Simulation summary

Calculations on the (10-10) face of hexagonal ordered Sn0.5Ge0.5 (No. 186) (7.5 Å film, hydrogen-capped) with DFT (r2SCAN) yield a surface energy relative to the bulk and H2 molecules of 0.372 J/m². Calculations on P_C in a sheet of carbon (2.08% P) with DFT (PBE) (remark: doubtful) yield a work function of 4.24 eV.